Simulation summary

near-interfacial V_O defect with one S atom added, a-SiO₂ on a-InGaZnO₄, model #2 (at a depth of 1.2 Å in amorphous InGaZnO₄ from interface 1) was studied in TASK (remark: one site in one model; one charge is only metastable; the glass itself may hold the carrier; includes a wider rearrangement of the stack; the same calculation in HSE06 missed its lab check), where its +1/0 trap level above the valence band edge of amorphous InGaZnO₄ equals -0.69 eV.